We ran HSE on ZnTaO<sub>2</sub>N in Cc and found that its theoretical smallest direct band-gap energy E<sub>g</sub>,dir is 3.87 eV, its crystallographic density D<sub>x</sub> is 8.69 g cm⁻³ and its decomposition energy (negative if stable) is 85 meV/atom. When LiScSi<sub>2</sub>O<sub>6</sub> pyroxene in C2/c is calculated with HSE, the theoretical smallest direct band-gap energy E<sub>g</sub>,dir is 7.20 eV. We ran HSE on BaAgP in P-6m2 and found that its theoretical smallest direct band-gap energy E<sub>g</sub>,dir is 1.36 eV, its crystallographic density D<sub>x</sub> is 5.83 g cm⁻³ and its decomposition energy (negative if stable) is 22 meV/atom. When Cs<sub>2</sub>NaGaH<sub>6</sub> in Fm-3m is calculated with HSE, the theoretical smallest direct band-gap energy E<sub>g</sub>,dir is 2.55 eV.